{"formula": "In2GaSe4", "case": "2D sheet, bilayer, 180° twist, Se on top of Se", "xc": "rev-vdW-DF2", "DOS within ~0.2 eV of E_F [states/eV per atom]": 0.438}